GGA-PBEsol run on Be2Cd3SSe4 [I-4m2], +3% biaxial strain in (001), no Poisson relaxation finished: mean electron effective mass = 0.11 m_e
GGA-PBEsol run on Sc2TeSe [P4/mmm] finished: volume = 22.2 Å³/atom
r²SCAN run on Ba3Ni2O6 [I4/mmm], -2.4% biaxial strain in (100), no Poisson relaxation finished: mean distance to the nearest neighbour = 2.120 Å, shortest distance from Ba to its first shell of neighbours = 2.629 Å, longest distance from Ba to its first shell of neighbours = 2.791 Å
r²SCAN run on Nb4Ru5Cu [C2/m] finished: density = 10.23 g/cm³, mean distance to the nearest neighbour = 2.603 Å, lattice constant a = 14.44 Å, lattice constant b = 4.252 Å, lattice constant c = 5.319 Å, β of the conventional cell = 110.7 °
GGA-PBEsol run on PtCuGaAl [F-43m] finished: volume = 13.8 Å³/atom
AK13 run on Cs2Ba2STe2 [C2/m], on the lattice of Cs2Pb2STe2 (remark: doubtful) finished: hole mass (harmonic mean over directions) = 2.751 m_e
r²SCAN run on Hf2Zr6ON [Fm-3m], -1% axial strain in the [110] direction finished: density of states within about 0.2 eV of the Fermi level = 0.767 states/eV per atom, energy relative to the unstrained cell = 1.195 meV/atom, uniaxial stress, positive in tension = -2.038 GPa
GGA-PBEsol run on Mn4Fe7RhSi4 [P-43m] finished: net magnetic moment = 0.81 μB/atom
r²SCAN run on Ba2Bi2O5 [Ima2] finished: onset of strong absorption (10 per μm) = 3.057 eV, reflectance at 589 nm = 18.20 %, refractive index at 589 nm = 2.486, extinction coefficient at 589 nm = 0.079, refractive index at 193 nm = 1.903, extinction coefficient at 193 nm = 1.096
SevenNet-l3i5 (machine-learned potential) run on TiNi6Zn [P-6m2] finished: volume = 11.5 Å³/atom
SevenNet-l3i5 (machine-learned potential) run on NbCr6Mo [P4/mmm] finished: bulk modulus = 251 GPa
r²SCAN run on Cd4PbS3Te2 [Cm] (remark: doubtful) finished: hole mass (harmonic mean over directions) = 1.363 m_e
r²SCAN run on PdNi2AgIn6 [Pm] finished: lattice constant a = 5.472 Å, lattice constant b = 4.526 Å, lattice constant c = 7.832 Å, density = 8.740 g/cm³, mean distance to the nearest neighbour = 2.708 Å, β of the conventional cell = 90.84 °
GGA-PBEsol run on BaPbAs [P21/m] (remark: doubtful: it relaxed to a cell whose proportions differ from the given one's by over 8%) finished: volume = 32.7 Å³/atom
r²SCAN run on VPd6In [P4/mmm], external pressure of 5 GPa finished: change in volume = -2.676 %
SevenNet-0 (machine-learned potential) run on CdMnSi [P4/nmm] (remark: not the ground state; doubtful: it relaxed to a cell whose proportions differ from the given one's by over 8%) finished: formation energy = 0.02 eV/atom
r²SCAN run on Sr4AgCu3 [Pmm2], +1% uniaxial strain along [100] finished: density of states within about 0.2 eV of the Fermi level = 0.539 states/eV per atom, energy relative to the unstrained cell = 0.117 meV/atom, uniaxial stress, positive in tension = 0.289 GPa
DFT-LDA run on HgInBr4 [P-1] finished: mean electron effective mass = 0.74 m_e
SevenNet-0 (machine-learned potential) run on LuNi5 [P6/mmm] finished: formation energy = -0.35 eV/atom
r²SCAN run on antiperovskite Ba3SnO, +3% axial strain in the [001] direction finished: density = 5.469 g/cm³, mean distance to the nearest neighbour = 2.960 Å, shortest distance from Ba to its first shell of neighbours = 2.715 Å, longest distance from Ba to its first shell of neighbours = 2.814 Å, mean transverse strain = -0.634 %
HSE run on NiRhF6 [R-3] finished: largest spin moment on one atom = 1.781 μB
MACE-MPA-0 (machine-learned potential) run on Cu2SnSe2Te [Imm2] finished: bulk modulus = 49 GPa
r²SCAN run on PdNi2SnIn6 [Pm] finished: mean distance from the Sn site to its 11 nearest neighbours = 3.110 Å
rVV10 run on InB2As3 [P63/m] finished: formation energy = 0.45 eV/atom
GW (G0W0 from r2SCAN) run on Pb2Hg2SeTe3 [P-4m2] finished: calculated band gap = 0.87 eV
vdW-DF2 run on PuCoC2 [Amm2] finished: net magnetic moment = 1.23 μB/atom
r2SCAN+D3(BJ) run on RbF5 [I41/amd] finished: mean electron effective mass = 0.49 m_e
MACE-MPA-0 (machine-learned potential) run on V5Ru2Fe [I4/mmm] finished: shear modulus (Hill average) = 96.38 GPa, Young's modulus (Hill average) = 256.1 GPa, elastic constant C11 = 375.8 GPa, elastic constant C12 = 181.7 GPa, elastic constant C13 = 188.8 GPa, elastic constant C33 = 367.4 GPa
TPSS run on HfTaAl [P63/mmc] finished: volume = 18.1 Å³/atom
OFR2 run on Os2Sb2TeS [P-1], -2.4% axial strain in the [010] direction finished: calculated band gap = 0.71 eV
SCAN+rVV10 run on MgB4 [Pnma] finished: calculated smallest direct gap = 0.887 eV
SevenNet-l3i5 (machine-learned potential) run on ZnIrBr6 [R-3] finished: volume = 26.1 Å³/atom